Calculations on the Zn_Al-Ga_Al complex in aluminium nitride (AlN) (charge +1, spin 1, about Cs symmetry, nucleus: Al with 4 N at 1.87 to 1.91 Å, 1.91 Å from the atom with the most spin) with PBEsol on HSE06 geometries (remark: the isotropic part lacks core polarization) yield an isotropic ²⁷Al hyperfine coupling a of -6.67 MHz and an axial ²⁷Al hyperfine coupling b (A∥ = a + 2b) of 0.59 MHz.